DFT-PBE run on BiSi2TaO8 [I-4m2], (100)-oriented surface, 3.4 Å slab finished: ionization potential (IP) = 6.56 eV
DFT-PBEsol run on tetragonal YOCl [P4/nmm], (100) surface, 9.8 Å film finished: CBM depth below vacuum = 1.76 eV
MACE-MPA-0 (machine-learned potential) run on A15 Cr3Ge, neutral vacancy on the Ge sublattice, 32-atom host supercell, Cr-rich regime finished: formation energy = 2.73 eV
DFT (LDA) run on LiSc2Ga2 [P4/mbm], (100)-oriented surface, 13.7 Å slab (remark: doubtful: it includes the strain energy of another functional's geometry) finished: surface energy = 1.57 J/m²
SevenNet-l3i5+D3(BJ) (machine-learned potential) run on InGa3N4 [P-43m] finished: aggregate shear-wave velocity VS = 3.482 km s⁻¹, Debye temperature from elastic constants = 498.7 K
DFT-PBEsol run on carbon, substitutional N in a sheet, +1.5% in-plane biaxial strain, 12.5% N doping finished: calculated E_gap (HOMO-LUMO) = 0.000 eV
revPBE run on manganese monoboride, (001)-cut slab, t ≈ 8 Å, outermost Mn atoms replaced with Co finished: work function = 4.64 eV
DFT-PBEsol run on Te2GeO6 [P21/c], (010)-oriented surface, 13.7 Å slab finished: CBM depth below vacuum = 4.29 eV
HSE06@PBE run on Al2GaP2As [P3m1], (11-20) surface, 7.8 Å film finished: ionization potential (IP) = 5.89 eV
DFT-PBE run on magnesium metasilicate [R3c] finished: ε(0) = 14.5 [experimental value: MgSiO3 (phase not stated): static permittivity = 6 (ceramic, at 1 MHz)]
DFT-PBEsol run on hexagonal cadmium telluride, (10-10)-oriented surface, 15.9 Å slab finished: surface energy = 0.25 J/m²
PBE+D3(BJ) run on BiSbTe3 [R3m] finished: V/N = 32.3 A^3/atom